First-principles data

When SrNi2Fe(PO4)3 (Imma) is calculated with r2SCAN+U and PBEsol+U, the static ε$_r$ is 8.8.